DFT results

## Pt3In2 (space group P63/mmc, no. 194)
DFT (r2SCAN) results
mean Bader charge (Pt): -0.62 e
mean Bader charge (In): 0.93 e

## Zr4SiTe2 (space group I4/mcm, no. 140)
DFT (r2SCAN) results
electrons per atom (filled shells, Te 5p): 4.4
band centre from the Fermi level (filled shells, Te 5p): -4.25 eV

## Mn3Co5 (space group Cmmm, no. 65)
DFT (r2SCAN) results
mean Bader basin volume (Mn): 10.7 Å³
mean Bader basin volume (Co): 12.1 Å³

## Nb4FeSi3 (space group I4/mcm)
DFT (r2SCAN) results
nearest neighbours (Fe–Fe): 2.45 Å
nearest neighbours (Si–Si): 2.45 Å
nearest neighbours (Fe–Si): 2.46 Å
nearest neighbours (Nb–Si): 2.61 Å

## Cu2Ga2Te3S (space group C2, no. 5)
r²SCAN+rVV10 shifted to the HSE06 gap results
refractive index at long wavelengths: 3.07
electronic permittivity: 9.44
refractive index at 589 nm: 3.68
birefringence at long wavelengths: 0.044
birefringence at 589 nm: 0.175
onset of direct absorption at 1 per μm: 1.59 eV

## La2FePdSi4 (space group Amm2, no. 38)
DFT (r2SCAN) results
largest spin moment within a sphere: 2.40 μB

## RaCuO2 (space group Cmcm, no. 63)
r²SCAN shifted to the HSE06 gap results
refractive index at 589 nm (along a): 1.90
refractive index at 589 nm (along b): 2.09
refractive index at 589 nm (along c): 3.16

## NaMo3S3 (space group P63/m)
DFT (r2SCAN) results
permittivity at 633 nm (ε1): 15
permittivity at 633 nm (ε2): 4.5

## La2Zn3Ga4Sn (space group P-4m2)
DFT (r2SCAN) results
permittivity at 633 nm (ε1): -3.2
permittivity at 633 nm (ε2): 28

## Mg2AgAl2 (space group C2/m, no. 12)
DFT (r2SCAN) results
elastic constant (C11): 124 GPa
elastic constant (C12): 51.4 GPa
elastic constant (C13): 43.5 GPa
elastic constant (C22): 120 GPa
elastic constant (C23): 40.4 GPa
elastic constant (C33): 81.8 GPa

## Cs2CeThSe4 (space group P2/m, no. 10)
r²SCAN+rVV10 results
resistivity times mean free path along worst axis: 99.2 ×10⁻¹⁶ Ω m²

## Zr (space group R-3m, no. 166)
DFT (r2SCAN) results
electrons per atom (filled shells, Zr 4d): 3.1
band centre from the Fermi level (filled shells, Zr 4d): -1.45 eV

## Cs4HTeBr (space group I4mm, no. 107)
r²SCAN+rVV10 shifted to the HSE06 gap results
refractive index at long wavelengths: 1.85
electronic permittivity: 3.43
refractive index at 589 nm: 1.94
birefringence at long wavelengths: 0.010
birefringence at 589 nm: 0.008
Abbe number: 10

## Ni2Ru2Ir (space group P21/m, no. 11)
DFT (r2SCAN) results
mean Bader basin volume (Ni): 10.3 Å³
mean Bader basin volume (Ru): 13.3 Å³
mean Bader basin volume (Ir): 15.4 Å³

## Ir6In5B2 (space group P-62m)
DFT (r2SCAN) results
calculated band gap: 0.0 eV

## IrPdIn2 (space group P4/mmm, no. 123)
DFT (r2SCAN) results
states at the Fermi level: 0.38 per eV per atom